Within r2SCAN, B2NAs (P-4m2) (at 7.5 GPa) is found to have an atomic volume of 9.3 Å3/atom.
AlB3P3As (Pm) was studied in r2SCAN, where its atomic volume equals 14.3 Å3/atom.
Within HSE06+D3(BJ), YMgNS (R-3m) is found to have an atomic volume of 17.2 Å3/atom.
Within PET-OMAD-S (machine-learned potential), Ti2V3C4 (titanium vanadium carbide) (C2/m) (at 12 GPa) is found to have an atomic volume of 9.6 Å3/atom.
CoAuIn (Imma) was studied in r2SCAN, where its atomic volume equals 18.1 Å3/atom.
Within PBEsol, LaRu intermetallic (P63/mmc) is found to have an atomic volume of 24.6 Å3/atom.
Pb2GeSn (Pmm2) (at 3 GPa) was studied in HSE06, where its atomic volume equals 32.8 Å3/atom.
Bi4Se3STe2 (Pm) was studied in r2SCAN+D3(BJ), where its atomic volume equals 30.4 Å3/atom.